DFT results

When Nb6IrAu (Pm-3) is calculated with r2SCAN meta-GGA, the formation energy is -0.31 eV atom⁻¹.
When K2MgBr4 (I4/mmm) is calculated with r²SCAN+rVV10, the elastic shear modulus is 10 GPa and the Young's modulus E is 25 GPa.